Simulation summary

Q: What does DFT (r2SCAN) give for a Zr_Nb center (site 1 of 3) in trigonal Nb3V2C2N3 [P3m1] (substitution level 1/12)?
A: The unit-cell parameter a is 2.926 Å, the unit-cell parameter c is 13.89 Å, the avg. dopant–NN distance (6 neighbors) is 2.275 Å and the relative change in volume per atom is 0.767 %.